Simulation summary

intermetallic Hf₃MnRh₂ in No. 123
functional: DFT-r2SCAN
calculated band gap with spin-orbit coupling: 0.00 eV